Calculated properties

We ran r²SCAN on Y₂AcS₄ [Cmcm, orthorhombic] and found that its average volume of yttrium atoms by Bader partitioning is 14.9 Å^3, its average volume of actinium atoms by Bader partitioning is 24.6 Å^3 and its average volume of sulfur atoms by Bader partitioning is 29.8 Å^3.
We ran r²SCAN on NiAuZn₆ [C2/m, monoclinic] and found that its dip position in the reflection spectrum is 550 nm and its reflectance at the dip minimum is 58 %.
We ran r2SCAN+U on Fe₂V₃Sb(PO₄)₆ [P1, triclinic] and found that its μ_0M_s is 0.053 T.
We ran r²SCAN on Ta₆CrRu₅ [Cmmm, orthorhombic] and found that its cell volume per atom is 15.5 A^3/atom.
When Ta₃W(PO₄)₆ [R3, rhombohedral] is calculated with r2SCAN+U, the E_form is -2.70 eV per atom.
When Co2GeF8 [P-1] is calculated with r2SCAN+U, the F 2p electron count per atom (filled states) is 5.7 and the occupied F 2p band centre relative to the VBM is -3.86 eV.
We ran r2SCAN+rVV10 shifted to the HSE06 gap on PtGeO₄ [C2/m, monoclinic] and found that its n(589 nm) for E ⊥ bc is 2.01, its index of refraction along b at a wavelength of 589 nm is 2.42 and its refractive index for 589 nm light polarised parallel to the c-axis is 2.49.
We ran HSE on Pb₃P₆O₆N₈ [P3̄, trigonal] and found that its calculated Eg is 4.03 eV.
When Y₈Ge₃PTe₄ [R3̄m, rhombohedral] is calculated with r2SCAN+rVV10, the bulk modulus is 70 GPa.
When Ca2Pd4CuSb3 [P-4m2] is calculated with r²SCAN, the unscreened Drude plasma frequency ħω_p is 4.13 eV, the smallest eigenvalue of the unscreened plasma frequency tensor is 3.18 eV, the first (lowest) plasmon energy is 13.26 eV, the plasmonic figure of merit −ε′/ε″ at 633 nm is 0.40, the solar absorptance at zero transmittance is 42 % and the light transmittance τv of a 10 nm layer is 43 %.
When RbSrIrCl₆ [P312, trigonal] is calculated with r2SCAN+rVV10, the cell volume per atom is 31.2 A^3/atom.
We ran r²SCAN on Hf₃Ni₃PdAs₄ [Pm, monoclinic] and found that its elastic tensor component C46 is 0.3 GPa.
When CaMgSb₂ [Pnma, orthorhombic] is calculated with r2SCAN+rVV10, the real permittivity ε′ at 633 nm is 6.7 and the ε2 at 633 nm is 8.5.
We ran r2SCAN with spin–orbit coupling on BaLaBr5 [C2/c] and found that its Eg (r2SCAN+SOC) is 3.46 eV.
When C₇H₆BNO₂ [Fdd2, orthorhombic] is calculated with r2SCAN+rVV10, the average electron effective mass is 18.00 m₀.
When PaHfMoO₆ [P3̄1c, trigonal] is calculated with r2SCAN+U, the cell volume per atom is 13.1 A^3/atom.